Computed values

DFT-r2SCAN run on Cs2VSbO6 (Pnma) finished: mass density = 4.67 g/cc, formation energy with respect to competing phases = -13 meV/atom, cohesive energy of the solid = 4.72 eV per atom
DFT-HSE06 run on LiMg2AuAs2 (I-42d) finished: theoretical VBM–CBM gap = 0.77 eV
DFT-r2SCAN run on RbAg3Au2 (Cmmm) finished: net magnetic moment μ = 0.00 μB/atom
r²SCAN's bands fitted to HSE06's (with spin-orbit coupling) run on CaTe2 (Pa-3), temperature: 600, bands: hse06, doping: 21 finished: E_g used (HSE06+SOC, < 0 for band overlap) = 2.50 eV
DFT-r2SCAN run on LuCuTe2 (P3m1), temperature: 300 finished: r2SCAN-BTE phonon thermal conductivity at 300 K, maximised over all directions = 3.35 W m-1 K-1, average LTC at 300 K excluding isotope scattering, from r2SCAN Boltzmann transport calculations = 3.18 W m-1 K-1, 4-phonon to total scattering rate ratio for heat-carrying modes (phonon BTE, r2SCAN, 300 K) = 11.6 %, thermal-conductivity-weighted median phonon mean free path at 300 K from r2SCAN BTE calculations = 73.5 nm, κ_lat along the a axis at 300 K from the phonon Boltzmann equation in r2SCAN = 3.35 W m-1 K-1, κ_lat,b (300 K, BTE, r2SCAN) = 3.35 W m-1 K-1
r²SCANh run on BeW3O7 (P6_3) finished: net magnetic moment μ = 0.00 μB/atom
DFT-r2SCAN run on AlC2P (Pmc21), temperature: 300, grain: 20 finished: κ_ph ∥ c (300 K, BTE, r2SCAN) = 257.19 W m-1 K-1
r²SCAN's bands and phonons, by Fröhlich's formula run on Zn2PtO4 (Imma) finished: dimensionless Fröhlich carrier–phonon coupling (greater of α_e and α_h, r²SCAN phonons) = 1.9
r²SCAN+U run on Cu2Ta4O11 (P2_12_12_1) finished: enthalpy of formation = -2.71 eV per atom
DFT-HSE06 run on SiP4SeCl2 (P-1) finished: theoretical smallest direct band-gap energy E_g,dir = 1.16 eV, theoretical SOC-corrected band gap = 1.16 eV
DFT-r2SCAN run on AgVWO6 (Cc) finished: mass density = 5.43 g/cc, formation energy with respect to competing phases = 64 meV/atom, cohesive energy of the solid = 5.59 eV per atom
DFT-r2SCAN run on AlTa2O6 (P4_2/mnm) finished: lowest optical phonon frequency = 85 cm⁻¹
DFT-r2SCAN run on V11ReSi4 (P-4m2) finished: enthalpy of formation = -0.55 eV per atom
DFT-PBEsol run on PaAsSe (P4/nmm) finished: shear modulus of elasticity = 53 GPa, Young's modulus of elasticity = 137 GPa
Boltzmann equation in r²SCAN, with Sn's mass set to 219 run on Mg5SnO4(BO3)2 (P2/m), temperature: 300, mass of: Sn, mass: 219.0 finished: wave-like tunneling fraction of the lattice thermal conductivity at 300 K from the Boltzmann transport equation in r2SCAN with the mass of one element altered = 4.00 %, r2SCAN BTE 4ph share of heat-carrying phonon scattering at T = 300 K with mass substitution on one element = 8.0 %, mean free path above which phonons carry half of the heat at 300 K (Boltzmann transport equation, r²SCAN, altered mass for one element) = 30.6 nm, a-axis lattice thermal conductivity κ_lat at 300 K with mass substitution on one element (r2SCAN, phonon BTE) = 4.47 W m-1 K-1, κ_L along b at 300 K (r2SCAN, phonon BTE, modified mass for one element) = 20.66 W m-1 K-1, κ_L along c at 300 K (r2SCAN BTE, mass of one atomic species changed) = 11.55 W m-1 K-1
DFT-PBEsol run on SrCu9Au4 (I4/mcm) finished: resistivity of a square wire of width 8 nm at 300 K = 21.9 uOhm cm